Rh2CoAgAl4 [No. 166] by HSE → formation energy -0.70 eV per atom
FeNi4Cu2 [No. 12] by HSE12s (remark: doubtful: it relaxed to a cell whose proportions differ from the given one's by over 8%) → computed band gap 0.00 eV
Na2AuGaF6 [C2/m], +1% biaxial strain in the (100) plane, other dimensions held by GGA-PBEsol → energy relative to the unstrained cell 0.120 meV/atom, mean in-plane stress, positive in tension 0.648 GPa
TiBi2Sb [No. 36], at the lattice parameters of HfBi2Sb by r²SCAN → computed band gap 0.00 eV
Au4AgCuAl2 [No. 166], [11-20], [1-100] shear strain component = +6.75% by SCAN+rVV10 → density of states within about 0.2 eV of the Fermi level 0.250 states/eV per atom
B2 TiPt by MACE-MPA-0 (machine-learned potential) → formation energy -0.79 eV per atom
Sc2TiVO6 [No. 146] by HLE16 (remark: not the ground state; doubtful) → hole mass (harmonic mean over directions) 6.360 m_e
CoGaGe [No. 129] by vdW-DF2 (remark: doubtful: it includes the strain energy of another functional's geometry) → formation energy 0.10 eV per atom
C12H8AuN5O3 [No. 5], ε_biax = -0.75% in the (001) plane by r²SCAN+D4+SOC → computed smallest direct gap 1.483 eV
B19 WIr by HISS → computed band gap 0.00 eV
W2Ga3 [P-1], on the lattice of V2Ga3 by GGA-PBEsol (remark: doubtful: it relaxed to a cell whose proportions differ from the given one's by over 8%) → density of states within about 0.2 eV of the Fermi level 0.549 states/eV per atom
Cd2Zn3Se3Te2 [No. 8] by HSE → computed smallest direct gap 1.583 eV
La8Pd2Se2S3O [C2/m], at 3 GPa by SevenNet-0 (machine-learned potential) → volume 25.1 Å³ per atom
palmierite-type Ba3Nb2O8 [R-3m], at 4.5 GPa by HSE → change in volume -5.671 %
SrCu2S2 [No. 139] by r²SCAN → computed smallest direct gap 1.497 eV
ThZrTiO6 [No. 8], under uniaxial strain of -0.8% in the [100] direction by GGA-PBEsol (remark: doubtful) → mean electron effective mass 2.73 electron masses